{"compound": "perovskite SrTiO3 with 1 La for Sr and 1 Al for Ti in 4 formula units", "system": "lowest arrangement found, (111) film at -2% biaxial strain, space group P1, pseudocubic axes a ≤ b ≤ c, single domain at 0 K and fixed strain", "method": "LDA", "remark": "the same calculation in r2SCAN+rVV10 missed its lab check; for one orientation of the dopants; the cell is polar, so this may be a frozen ferroelectric's response; omits the quantum motion that keeps real SrTiO3 non-polar", "out-of-plane differential permittivity averaged over fields from −1 to +1 MV/cm": 63.3, "out-of-plane ΔP at 1 MV/cm (stiffer polarity) [μC/cm²]": 5.30, "dielectric energy storage density under 1 MV/cm perpendicular to the film for the stiffer field sign [J/cm³]": 2.59}
{"compound": "superlattice of alternating rutile TiO₂ and SnO₂ layers in the (001) orientation", "system": "7 and 1 cation planes in turn, stress-free, space group Pmna, the ideal rutile cell's axes a ≤ b, single domain at 0 K and fixed strain", "method": "r2SCAN+rVV10 with PBEsol's Born charges and ε∞", "remark": "this method missed its lab check; undoped rutile TiO2 comes out much too soft", "cross-plane relative permittivity εr between applied fields of ±1 MV/cm": 178, "electric-field-induced polarisation along the stacking direction at 1 MV/cm [μC/cm²]": 15.66, "capacitive energy density with an electric field of 1 MV/cm across the layers [J/cm³]": 7.26}
{"compound": "perovskite BaTiO3", "system": "(001) film at -2% biaxial strain, space group P4mm, pseudocubic axes a ≤ b, single domain at 0 K and fixed strain", "method": "GGA-PBEsol", "remark": "the same calculation in r2SCAN+rVV10 missed its lab check; the cell is polar, so this may be a frozen ferroelectric's response", "out-of-plane differential permittivity averaged over fields from −1 to +1 MV/cm": 23.5, "out-of-plane ΔP at 1 MV/cm (stiffer polarity) [μC/cm²]": 1.95, "dielectric energy storage density under 1 MV/cm perpendicular to the film for the stiffer field sign [J/cm³]": 0.96}
{"compound": "SrTiO₃–BaZrO₃ perovskite superlattice with (110) orientation", "system": "2 and 2 cation planes in turn, stress-free, space group P2, pseudocubic axes a ≤ b, single domain at 0 K and fixed strain", "method": "LDA", "remark": "the same calculation in r2SCAN+rVV10 missed its lab check; the cell is polar, so this may be a frozen ferroelectric's response; omits the quantum motion that keeps real SrTiO3 non-polar", "cross-plane relative permittivity εr between applied fields of ±1 MV/cm": 56.9, "electric-field-induced polarisation along the stacking direction at 1 MV/cm [μC/cm²]": 4.95, "capacitive energy density with an electric field of 1 MV/cm across the layers [J/cm³]": 2.47}
{"compound": "SrTiO₃–LaAlO₃ perovskite superlattice with (001) orientation", "system": "2 and 2 cation planes in turn, stress-free, space group P4bm, pseudocubic axes a ≤ b, single domain at 0 K and fixed strain", "method": "LDA", "remark": "the same calculation in r2SCAN+rVV10 missed its lab check; omits the quantum motion that keeps real SrTiO3 non-polar", "cross-plane relative permittivity εr between applied fields of ±1 MV/cm": 30.2, "polarization induced by 1 MV/cm (normal to the layers, in the stiffer sense) [μC/cm²]": 2.57, "energy density stored at 1 MV/cm (normal to the layers, in the stiffer sense) [J/cm³]": 1.28, "polarization induced by 1 MV/cm (normal to the layers, in the softer sense) [μC/cm²]": 2.60, "energy density stored at 1 MV/cm (normal to the layers, in the softer sense) [J/cm³]": 1.30}
{"compound": "SrZrO₃ perovskite", "system": "(001) film at +2% biaxial strain, space group Pnma, pseudocubic axes a ≤ b, single domain at 0 K and fixed strain", "method": "LDA", "remark": "not checked against measurements", "out-of-plane differential permittivity averaged over fields from −1 to +1 MV/cm": 30.7, "out-of-plane ΔP at 1 MV/cm [μC/cm²]": 2.63, "volumetric energy storage density (ESD) at 1 MV/cm applied across the film thickness [J/cm³]": 1.31}
{"compound": "rutile TiO2 with 1 Al for Ti and 1 F for O in 8 formula units", "system": "lowest arrangement found, (110) film clamped to the lattice of SnO2, space group P1, the ideal rutile cell's axes a ≤ b, single domain at 0 K and fixed strain", "method": "LDA", "remark": "the same calculation in r2SCAN+rVV10 missed its lab check; the cell is polar, so this may be a frozen ferroelectric's response; undoped rutile TiO2 comes out much too soft", "out-of-plane differential permittivity averaged over fields from −1 to +1 MV/cm": 37.4, "out-of-plane ΔP at 1 MV/cm (stiffer polarity) [μC/cm²]": 3.11, "dielectric energy storage density under 1 MV/cm perpendicular to the film for the stiffer field sign [J/cm³]": 1.54}
{"compound": "(La, Ga) co-substituted perovskite CaTiO₃ (2 La on Ca sites and 2 Ga on Ti sites per 8 formula units)", "system": "one quasi-random cell, stress-free, space group Pm, pseudocubic axes a ≤ b ≤ c, single domain at 0 K and fixed strain", "method": "GGA-PBEsol", "remark": "the same calculation in r2SCAN+rVV10 missed its lab check; the perovskite cell's tilts and polarity may come from its cation order; seems to include a switch that may be irreversible; the cell is polar, so this may be a frozen ferroelectric's response; r2SCAN+rVV10 overestimates undoped CaTiO3's permittivity", "large-signal permittivity along b over ±1 MV/cm": 133, "polarization change ΔP along b under a field of 1 MV/cm applied in the stiffer sense [μC/cm²]": 8.98, "energy-storage density W at E = 1 MV/cm (E ∥ b, stiffer polarity) [J/cm³]": 3.38, "change in polarization on applying 1 MV/cm along the softer of the ±b directions [μC/cm²]": 14.41, "volumetric capacitive energy density at 1 MV cm⁻¹ along b, for the field sign giving the larger induced polarization [J/cm³]": 3.74}